Computed values

Task: estimate the LDA result for triclinic Pb₄Sr₂O₄Br₃Cl (P1).
Answer: SrPb₂O₂Cl₂–SrPb₂O₂Br₂ mixing energy (C2/m endmembers as reference) 1.102 meV per atom